PET-MAD-S 1.6 (machine-learned potential) gives Cs2TaBr6 [Fm-3m] a lowest optical phonon frequency at Γ (imaginary shown as negative) of 36.64 cm^-1. HSE predicts that LaTlInYSe4 [P2/m] has a theoretical band-gap energy of 1.47 eV. GGA-PBEsol predicts that La3Li2Sn2 [Immm] ((001)-plane biaxial strain: +2.4%) has a cell volume per atom of 29.0 Å³ per atom. r2SCAN-L gives Hf2NiRh [P4/mmm] a cell volume per atom of 16.6 Å³ per atom. r2SCAN+SOC gives Nb7Ru [Im-3m] (ε_[001] = +4.5%, uniaxial) a density of states within about 0.2 eV of the Fermi energy of 1.023 states/eV per atom, a strain-induced change in total energy of 21.39 meV per atom and an applied uniaxial stress (σ > 0 for tension) of 9.111 GPa. PET-OMat-S (machine-learned potential) gives SrPdNiZn5 [Imm2] (remark: without LO-TO splitting) a highest optical phonon frequency at Γ of 253 cm^-1. GW (G₀W₀@PBE) gives C6H6BFO2 [P21/c] (+1% biaxial strain in the (010) plane) a theoretical minimum direct band gap of 6.440 eV. GGA-PBEsol gives ordered GaTe0.5S0.5 [P4/mmm] a formation energy per atom of -0.26 eV per atom. HSE gives Ag7Pb [Fm-3m] a formation energy per atom of 0.04 eV per atom. GGA-PBEsol gives Nb2Ru3 [I4/mmm] a density of states within about 0.2 eV of the Fermi energy of 0.780 states/eV per atom. GGA-PBEsol gives zinc telluride [P6422] an isotropic shear modulus μ (Hill approximation) of 29.10 GPa, a Hill Young's modulus EH of 74.38 GPa, an elastic stiffness coefficient c11 of 89.98 GPa, an elastic stiffness coefficient c12 of 32.12 GPa and an elastic stiffness coefficient c13 of 41.01 GPa. Experimentally, ZnTe (F-43m) has a shear modulus of 23.5 GPa and a Young's modulus of 61.1 GPa. r2SCAN-L predicts that ordered Hf0.5Ti0.5ZrNiSi3 [Cm] has a density of states within about 0.4 eV of the Fermi energy of 0.602 states/eV per atom. PET-OMat-S (machine-learned potential) predicts that Cu2Sn3Pb [Pn-3m] has a cell volume per atom of 23.5 Å³ per atom. HSE predicts that ordered PbS0.2Te0.4Se0.4 [Imm2] (ε_[010] = +0.5%, uniaxial) has a maximum first-shell Pb–neighbour separation r_max of 3.237 angstrom. EV93 predicts that AsH4Br [P4/nmm] (using the PH4Br cell parameters) (remark: doubtful) has a hole effective mass (harmonic mean over directions) of 1.712 mₑ. HSE predicts that AuCuO [Cmcm] has a theoretical minimum direct band gap of 1.955 eV. GGA-PBEsol gives RuF2Cl2 [Cmmm] (remark: not the ground state; doubtful: the gap is so narrow that the bands may be inverted) a hole effective mass (harmonic mean over directions) of 1.616 mₑ. PET-OMat-S (machine-learned potential) predicts that Al4ZrTi2O12 [R-3] (-3% uniaxial strain along [11-20]) has a cell volume per atom of 9.9 Å³ per atom. rev-vdW-DF2 gives NbW3S5Te3 [P3m1] (+1.5% biaxial strain in the (0001) plane) a density of states within about 0.4 eV of the Fermi energy of 0.286 states/eV per atom, a strain-induced change in total energy of 5.373 meV per atom and a mean biaxial stress (tension positive) of 2.939 GPa. HSE predicts that Ti2NbHfSi4 [Pmmm] has a theoretical band-gap energy of 0.00 eV. PET-MAD-S 1.6 (machine-learned potential) gives CsPbH [P21/m] a lowest optical phonon frequency at Γ (imaginary shown as negative) of 46.07 cm^-1. GFN1-xTB (tight binding) gives Ag2ZnBr2I2 [P1] a bulk modulus B of 14 GPa. WC predicts that VCu3 [P63/mmc] (remark: not the ground state) has a net magnetic moment μ of 0.44 μ_B/atom. SevenNet-l3i5 (machine-learned potential) predicts that ScInPbCl6 [P312] has a cell volume per atom of 33.3 Å³ per atom. r²SCAN predicts that Rb2PdH6 [Fm-3m] ((001)-plane biaxial strain: -0.5%) has a theoretical band-gap energy of 3.81 eV. r²SCAN gives ordered NaTaSe1.5S0.5 [P3m1] a bulk modulus B of 76 GPa. SOGGA11-X predicts that CsBrF2 [P63/mmc] (on the lattice of CsIF2) has a theoretical minimum direct band gap of 7.005 eV. PET-MAD-S 1.6 (machine-learned potential) gives Ba5AuZn4 [P4/mmm] a lowest optical phonon frequency at Γ (imaginary shown as negative) of 27.39 cm^-1. r²SCAN gives CsRbLa2O4 [P-6m2] (-2% uniaxial strain along [1-100]) a median photon energy of the optical transitions of 9.025 eV, a strain-induced change in total energy of 3.419 meV per atom and an applied uniaxial stress (σ > 0 for tension) of -2.568 GPa. HISS+SOC predicts that NbV3 [P4/nmm] (using the HfV3 cell parameters) (remark: doubtful: it relaxed to a cell whose proportions differ from the given one's by over 8%) has a theoretical band-gap energy of 0.00 eV. r²SCAN predicts that Ag5FI4 [I4/mmm] has a me* of 0.22 mₑ. HSE predicts that CuMoO4-III [P-1] has a theoretical band-gap energy of 2.55 eV.